Crystal & Symmetry & Theory & Lowest zone-center optical phonon frequency (negative if imaginary) [cm-1] \\
\hline
Ti$_2$NiS$_2$Se$_2$ & Cm & PET-OMat-S (machine-learned potential) & 103.0 \\